DFT results

crystal & space group & case & functional & remark & result \\
\hline
Zn2SnO4 (P4122) with Ce on 6.25% of the Sn sites (7.7×10²⁰ cm⁻³) & - & periodic array of neutral dopants, at the undoped r2SCAN lattice, no spin-orbit coupling & TASK on r2SCAN geometries & not checked against measurements & number of free carriers per dopant atom in the host bands 0.00 \\
Y–O bond cleavage in Y(OH)F(H$_{2}$O)-OY(OH)$_{2}$(H$_{2}$O) (a cluster model of Y$_{2}$O$_{3}$) by H$_{3}$PO$_{4}$ in aqueous solution & - & 3 further explicit waters, etchant at 1 mol/L, a path on which the metal first binds the new group & r2SCAN-D4/SMD//B3LYP-D4 & this method missed its lab check; includes the metal's uptake of water; the metal may hold too few waters; forms with a further bridge, which can be much lower, were left out & free energy of the pre-reaction complex with respect to the isolated reactants at 25 °C -146.6 kJ/mol; ΔG$_{TS1}$ relative to the sum of the isolated reactants (Y–O bond making, T = 25 °C) -138.8 kJ/mol; relative free energy ΔG of IM1 at 25 °C (bond still intact, new ligand other than water at the metal centre, separated reactants taken as zero) -174.5 kJ/mol; Gibbs energy of the Y–O bond-forming transition state (TS2) at 25 °C measured from the reactants at infinite separation -165.4 kJ/mol \\
polar orthorhombic (Pca21) HfO2 with Lu on 6.25% of the cation sites and compensating vacancies on 1.56% of the O sites & - & (111) film at +2% biaxial strain, one quasi-random Hf30Lu2O63 cell, uniform polarization reversal through the tetragonal structure & DFT (LDA) & not checked against measurements & polarization reversal barrier 47.6 meV per formula unit; E$_{reversed}$ − E$_{initial}$ (dopants fixed in place) 8.7 meV per formula unit; P$_{sp}$ (half the switching charge along c) 47.8 μC/cm2 \\
the gas-phase ligand exchange SiHF3 + BH3 → SiH2F2 + BH2F & - & - & transition-state theory with Eckart tunneling on ωB97M-V//ωB97X-D3(BJ) & not checked against measurements & log10 of the ratio of reaction rate to collision rate at 100 °C in the high-pressure limit -12.4; log10 of the ratio of reaction rate to collision rate at 200 °C in the high-pressure limit -10.7; log10 of the ratio of reaction rate to collision rate at 300 °C in the high-pressure limit -9.5; log10 of the ratio of reaction rate to collision rate at 400 °C in the high-pressure limit -8.7 \\
a-Si:H supercell of composition H$_{12}$Si$_{108}$ (hydrogen atomic fraction 10%) & - & reaction Si-Si + HBr → Si-Br + H-Si of one molecule with one Si-Si bond, at one 2.31 Å bond picked as typical, with the attacked Si bonded to 4 Si, and the leaving Si to 4 Si at angles of 100°, 103° and 109° to the bond & PBE0-D3(BJ) on r2SCAN+rVV10 geometries & a learned potential made the glass & calculated zone-center band gap of the bare supercell before adding the molecule 2.33 eV \\
HCO adsorbed on the (111) face of iridium with an existing adlayer of 1.9 EtCp/nm² & - & 1.61 nm² cell & rev-vdW-DF2 & this method missed its lab check on clean surfaces & ΔE$_{form}$ with CH$_{4}$, H$_{2}$O and H$_{2}$ gases as the energy reference 1.25 eV \\
AlN$_{2}$Ti & I4$_{1}$/amd & migration of the boron interstitial, on the way B takes a site of N and pushes that atom out, in the fastest direction, within the (001) plane & r2SCAN+rVV10 + harmonic transition-state theory on rescaled r2SCAN geometries and vibrations & not checked against measurements; most of the impurity would be trapped at vacancies, so a measured diffusivity would be lower & log₁₀ D (D in m²/s) at 100 °C -16.2; log₁₀ D (D in m²/s) at 400 °C -12.2; log₁₀ D (D in m²/s) at 800 °C -10.2; activation energy for diffusion from the Arrhenius slope at 400 °C 0.68 eV; log₁₀ of the diffusivity prefactor in m²/s at 400 °C -7.1 \\
a-SiO$_{2}$ surface at a coverage of 4.1 OH/nm² & - & band of the antisymmetric C-H stretch of CH2 bonded to C and N (the higher in wavenumber of 2 such; one mode per cell) at the reacting site before the step O-H* + (O)2Hf(NEtMe)2* → (O)3Hf(NEtMe)* + HNEtMe (earlier: Hf(NEtMe)4 binds at O-H and loses NEtMe as HNEtMe, then the grafted group loses NEtMe as HNEtMe to another O-H), 1.5 nm² cell & r2SCAN+rVV10 & such values missed their lab check in r2SCAN+rVV10; one small patch, and a learned potential made the glass & harmonic frequency ω 3031 cm-1; Morse estimate of the anharmonic vibrational wave number 2897 cm-1; harmonic frequency with H replaced by D 2248 cm-1 \\
Si at the Rh(111)/β-Si$_{3}$N$_{4}$(0001) coincidence interface & - & one solute atom per 1.56 nm², matched at 25:3 surface cells, rotated by 30°, Si3N4 strained by 2% and 2% & DFT-PBEsol & the same calculation in r2SCAN missed its lab check; an idealized interface, with no sites tried inside the Si3N4; the fracture surfaces are metastable; includes a transfer of charge that parted faces wouldn't have & effect of solute on work of separation, per solute atom, Rice-Wang (positive = cohesion-enhancing, negative = embrittling), Si$_{3}$N$_{4}$-side fracture surface carrying the solute 2.03 eV \\
hydroxylated monoclinic HfO2(001), with 7.6 bridging OH per nm², then modified (OH replaced by Br: 0.9 per nm²) & - & recoil ejection of Br from the surface, kick along the outward normal to the Br atom, which has 1 Br-Hf bond to the surface and is outermost, 1.06 nm² cell at 0 K, one trajectory after a recoil of 5.766 eV & r2SCAN molecular dynamics & - & local magnetic moment in the atomic spheres of the Br at 14.8 fs 0.00 μB; local magnetic moment in the atomic spheres of the Br at 28.3 fs 0.00 μB; local magnetic moment in the atomic spheres of the Br at 43.3 fs 0.00 μB; local magnetic moment in the atomic spheres of the Br at 59.8 fs 0.00 μB; local magnetic moment in the atomic spheres of the Br at 77.8 fs 0.00 μB \\
Zr-O bond scission by aqueous OH⁻ in Zr(OSiH$_{3}$)$_{2}$(OH)-OSiH$_{3}$ (a model cluster for Zr silicate) & - & 3 further explicit waters, etchant at 1 mol/L, hydrolysis & r2SCAN-D4/SMD//B3LYP-D4 & this method missed its lab check; the vibrations don't confirm a saddle; the metal has fewer neighbors than in many solids, so may react far more easily than its film; the metal may hold too few waters; ωB97M-V's barriers on metals are below measured ones; forms with a further bridge, which can be much lower, were left out & overall free-energy barrier ΔG‡ (25 °C, largest climb from the reactants or any earlier minimum) 51.6 kJ/mol; log₁₀(k$_{TST}$/s⁻¹) per bond (25 °C, [etchant] = 1 M) 3.8 \\
reaction of SiF$_{3}$-SiF$_{3}$ with H2O in water breaking the Si-Si bond (Si cluster model) & - & 3 further explicit waters, in pure water, associative path & ωB97M-V/SMD//B3LYP-D4 & this method missed its lab check; in ωB97M-V/SMD it lies below a neighboring minimum, so is no barrier from that side & G(TS4) − G(separated reactants) for H transfer at 25 °C -3.4 kJ/mol \\
amorphous mixed oxide of indium, gallium and zinc in the atomic proportions 1:1:2 & - & 18 Ga atoms, defect-free, quenched sample 8 & HSE06 on r2SCAN geometries & such values missed their lab check; a learned potential made the glass & avg. ⁷¹Ga QCC magnitude (C_Q, all sites) 14.3 MHz; average absolute ⁷¹Ga NQCC (C_Q) across the 16 sites bonded to 4 O atoms 14.7 MHz \\
amorphous mixed oxide of indium, gallium and zinc in the atomic proportions 10:1:1 & - & Zn atom (bonded to 4 O; 2.83 Å from the defect) at an O vacancy with one H 2.7 Å away (charge -1; as H on metal; the missing O was bonded to 3 In; the metals nearest to the vacant site are Ga at 1.6 Å, In at 2.1 Å, In at 2.1 Å, In at 2.2 Å and In at 3.9 Å) & DFT-r2SCAN & such values missed their lab check; a learned potential made the glass; it may ionize in a larger cell; metals trap two of the electrons, and in HSE06 such forms are almost never as stable as charge +1 & ⁶⁷Zn C_Q 22.5 MHz; η (EFG) 0.20 \\
wurtzite aluminum nitride & P6$_{3}$mc & beryllium–hydrogen complex (Be$_{\mathrm{Al}}$–H$_{\mathrm{i}}$), net spin 1 μB at charge -1 and 0 μB at charge -2 & HISS & one charge is never the lowest (negative U); the pair isn't bound at some charges; this method missed its lab check & double acceptor level (2-/-) above E$_{v}$ 3.34 eV; double acceptor level (2-/-) below E$_{c}$ 3.28 eV \\
CH$_{3}$CH* dissociation to CH$_{3}$C* + H* on the RuAl(110) surface exposing both Al and Ru & - & - & rev-vdW-DF2 & this method missed its lab check; the saddle is mainly another motion than the bond's breaking & activation energy from the adsorbed reactant 0.16 eV \\